Simulation summary

compound & case & method & remark & segregation energy from the same sort of site in bulk TiSi$_{2}$ (negative if bound) at the most stable site [eV] \\
\hline
C54 TiSi$_{2}$ (131) twin boundary with S substituting for Si & 1.37 solute atoms per nm², with a the shortest axis and c the longest & RPBE & not checked against measurements & -0.27 \\